{"formula": "Ga₃AlN₄", "sg": "P3m1, no. 156", "xc": "GFN1-xTB (tight binding)", "remark": "without LO-TO splitting", "maximum zone-center phonon frequency (no LO-TO splitting) [cm⁻¹]": 521}
{"formula": "TiNbO₄", "sg": "I4̄m2, no. 119", "case": "+2.4% biaxial strain in the (001) plane", "xc": "CHGNet 0.3.0 (machine-learned potential)", "strain energy Es [meV atom⁻¹]": 8.491, "average of the two in-plane principal stresses (tension taken as positive) [GPa]": 4.217}